Computed values

Within DFT-r2SCAN, Zn3WN4 (I-42m) is found to have a gap slope with pressure of 11.8 meV/GPa, a computed gap slope with log volume of -1.92 eV, a computed least direct gap slope with log volume of -1.67 eV and a hydrostatic bulk modulus of 163 GPa.
Na4SrSi3O9 (R32) was studied in DFT-r2SCAN, where its gap slope with pressure equals 81.3 meV/GPa, its computed gap slope with log volume equals -5.16 eV, its computed least direct gap slope with log volume equals -5.40 eV and its hydrostatic bulk modulus equals 63.4 GPa.
Within DFT-r2SCAN, lead hexafluorozirconate (Cmme) is found to have a gap slope with pressure of 41.1 meV/GPa, a computed gap slope with log volume of -3.00 eV, a computed least direct gap slope with log volume of -3.41 eV and a hydrostatic bulk modulus of 72.9 GPa.
Within DFT-r2SCAN, Ca10(AsO4)6S (P-3) is found to have a gap slope with pressure of 57.7 meV/GPa, a computed gap slope with log volume of -4.78 eV, a computed least direct gap slope with log volume of -4.83 eV and a hydrostatic bulk modulus of 82.9 GPa.
La2TiVO6 (P21/c) was studied in r2SCAN+U, where its gap slope with pressure equals -14.6 meV/GPa, its computed gap slope with log volume equals 2.40 eV, its computed least direct gap slope with log volume equals 2.13 eV, its log moment slope with log volume equals 0.38 and its hydrostatic bulk modulus equals 164 GPa.
Mn3B7O13I (F-43c) was studied in r2SCAN+U, where its gap slope with pressure equals -27.3 meV/GPa, its computed gap slope with log volume equals 4.36 eV, its log moment slope with log volume equals 0.05 and its hydrostatic bulk modulus equals 160 GPa.
La2AuGaSe5 (Cmc2_1) was studied in r2SCAN+rVV10, where its gap slope with pressure equals 20.3 meV/GPa, its computed gap slope with log volume equals -1.06 eV, its computed least direct gap slope with log volume equals -1.06 eV and its hydrostatic bulk modulus equals 52.5 GPa.
Within DFT-r2SCAN, Ca2MgF6 (P4_2/mnm) is found to have a gap slope with pressure of 56.6 meV/GPa, a computed gap slope with log volume of -4.57 eV, a computed least direct gap slope with log volume of -4.57 eV and a hydrostatic bulk modulus of 80.8 GPa.
Within r2SCAN+rVV10, scandium(III) selenide (P2_1/m) is found to have a gap slope with pressure of -79.0 meV/GPa, a computed gap slope with log volume of 3.71 eV, a computed least direct gap slope with log volume of 3.67 eV and a hydrostatic bulk modulus of 47.0 GPa.
BaCuSi2O6 (I4/mmm) was studied in DFT-r2SCAN, where its gap slope with pressure equals 6.4 meV/GPa, its computed gap slope with log volume equals -0.48 eV, its computed least direct gap slope with log volume equals -0.56 eV, its log moment slope with log volume equals 0.03 and its hydrostatic bulk modulus equals 74.4 GPa.
Within DFT-r2SCAN, MnTiVSe4 (Cm) is found to have a gap slope with pressure of -7.1 meV/GPa, a computed gap slope with log volume of 0.43 eV, a computed least direct gap slope with log volume of 0.88 eV, a log moment slope with log volume of 0.35 and a hydrostatic bulk modulus of 60.1 GPa.
SrBr2·6H2O (P321) was studied in r2SCAN+rVV10, where its gap slope with pressure equals 101 meV/GPa, its computed gap slope with log volume equals -2.34 eV, its computed least direct gap slope with log volume equals -2.34 eV and its hydrostatic bulk modulus equals 23.2 GPa.